We ran DFT (PBE) on monoclinic Al3As2PO12 in No. 5 and found that its mean atomic volume is 14.3 Å3/atom.

When cubic RuCuAl in No. 216 is calculated with DFT (PBE), the mean atomic volume is 16.2 Å3/atom.

When tetragonal MgLaLuO4 in No. 107 is calculated with SCAN, the mean atomic volume is 12.4 Å3/atom.

We ran SevenNet-0 (machine-learned potential) on trigonal Al6N5Sb in No. 156 and found that its mean atomic volume is 13.1 Å3/atom.

When rhombohedral Zn2SnGeO6 in No. 146 is calculated with SevenNet-l3i5+D3(BJ) (machine-learned potential), the mean atomic volume is 10.6 Å3/atom.

When tetragonal AgCuSn in No. 107 (at p = 16 GPa) is calculated with DFT-LDA, the mean atomic volume is 15.1 Å3/atom.

We ran SevenNet-0 (machine-learned potential) on wurtzite BeSe in P63mc and found that its mean atomic volume is 17.5 Å3/atom.

When tetragonal Pb2SeTe in No. 99 (+1% uniaxial strain parallel to [001]) is calculated with GFN1-xTB (tight binding), the mean atomic volume is 29.1 Å3/atom.